When the reaction AlCl3(g) → AlCl2* + Cl* (dissociative adsorption; AlCl2 goes to the In atom and Cl to the N atom) at two bonded surface atoms (bare In and bare N) on adsorbate-free InN(11-20) (periodic surface cell, 1.40 nm²) is calculated with r2SCAN+rVV10, the Al-In distance in the product between the atoms that were meant to bond is 2.61 Å and the formed Cl-N bond length in the final state (FS) is 1.78 angstrom.